With DFT (PBEsol), we obtain for anatase-type SnO2 [I41/amd] an energy relative to the Fddd structure of -407.6 meV/atom.